Relaxed structures from a DFT study of a free-standing 1.35 nm diameter [2-1-10] nanowire of Al3Ir (P63/mmc); 40 atoms per repeat

They can include metastable forms, forms that only their symmetry keeps from distorting, and reference structures, such as a clean host or a free molecule. Many lattices were held, and may come from another functional.

A wire (30 Al and 10 Ir atoms), relaxed in PBEsol:
40
Lattice="4.2693 0 0 0 24.1 0 0 -12.05 20.8712" pbc="T F F"
Al 2.135 6.095 4.13
Al 0 7.734 4.976
Al 2.135 3.687 5.101
Al 2.135 8.863 6.217
Al 0 5.208 6.257
Al 2.135 1.472 6.584
Ir 0 2.801 6.628
Ir 2.135 6.419 6.685
Ir 0 9.858 6.723
Al 2.135 4.042 7.803
Al 0 7.602 7.808
Al 2.135 11.016 7.822
Al 0 0.524 7.946
Al 0 2.86 9.121
Al 2.135 6.461 9.124
Al 0 10.066 9.134
Ir 0 0.599 10.436
Al 2.135 1.523 10.436
Ir 2.135 4.024 10.436
Al 0 5.23 10.436
Ir 0 7.645 10.436
Al 2.135 8.851 10.436
Ir 2.135 11.251 10.436
Al 0 12.457 10.436
Al 2.135 6.461 11.747
Al 0 10.066 11.737
Al 0 2.86 11.751
Al 0 0.524 12.926
Al 2.135 11.016 13.049
Al 2.135 4.042 13.068
Al 0 7.602 13.063
Ir 0 9.858 14.148
Ir 0 2.801 14.243
Ir 2.135 6.419 14.186
Al 2.135 1.472 14.287
Al 0 5.208 14.614
Al 2.135 8.863 14.655
Al 2.135 3.687 15.77
Al 0 7.734 15.895
Al 2.135 6.095 16.742

A wire (30 Al and 10 Ir atoms), relaxed in r2SCAN:
40
Lattice="4.2693 0 0 0 24.1 0 0 -12.05 20.8712" pbc="T F F"
Al 2.135 6.093 4.112
Al 0 7.71 4.992
Al 2.135 3.72 5.095
Al 2.135 8.86 6.198
Al 0 5.199 6.258
Al 2.135 1.493 6.526
Ir 0 2.792 6.631
Ir 2.135 6.409 6.68
Ir 0 9.85 6.716
Al 2.135 4.039 7.802
Al 0 7.602 7.803
Al 2.135 11 7.825
Al 0 0.545 7.941
Al 0 2.865 9.129
Al 2.135 6.465 9.125
Al 0 10.071 9.129
Ir 0 0.586 10.436
Al 2.135 1.523 10.436
Ir 2.135 4.019 10.436
Al 0 5.232 10.436
Ir 0 7.648 10.436
Al 2.135 8.855 10.436
Ir 2.135 11.253 10.436
Al 0 12.458 10.436
Al 0 2.864 11.742
Al 2.135 6.465 11.746
Al 0 10.071 11.742
Al 0 0.545 12.93
Al 2.135 11 13.047
Al 2.135 4.039 13.069
Al 0 7.602 13.068
Ir 0 2.792 14.24
Ir 2.135 6.409 14.191
Ir 0 9.85 14.155
Al 2.135 1.493 14.345
Al 0 5.199 14.613
Al 2.135 8.86 14.673
Al 2.135 3.72 15.776
Al 0 7.709 15.879
Al 2.135 6.093 16.76
